Task: estimate the DFT-PBEsol result for Ru substituting for Mo at the (112)[1-10] symmetric tilt grain boundary in C11b MoSi2 (one solute atom per 0.82 nm²) (remark: not checked against measurements).
Answer: Rice-Wang change in cleavage work per impurity atom (negative when embrittling), impurity at its minimum-energy site on either cleaved surface -0.98 eV

Q: What does RPBE give for Cl substituting for Cu at the (112)[1-10] symmetric tilt grain boundary in θ-CuAl2 (one solute atom per 0.83 nm²) (remark: not checked against measurements; the fracture surfaces are metastable)?
A: The Rice-Wang change in cleavage work per impurity atom (negative when embrittling), impurity at its minimum-energy site on either cleaved surface is -3.04 eV.

Task: estimate the RPBE result for Co at the Σ13 (431)[-111] STGB in fcc Cu (solute concentration at the boundary of 1 atom/0.98 nm²) (remark: only its sign in r2SCAN was checked against measurements).
Answer: Rice-Wang change in cleavage work per impurity atom (negative when embrittling), impurity at its minimum-energy site on either cleaved surface -0.11 eV

Task: estimate the DFT-PBEsol result for Sn at the Σ5 (210)[001] symmetric tilt grain boundary in bcc Mo (one solute atom per 0.89 nm²) (remark: only its sign in r2SCAN was checked against measurements).
Answer: solute-induced change in the work of separation per solute atom in the Rice-Wang model, solute staying where cleavage leaves it (negative = embrittling) -1.45 eV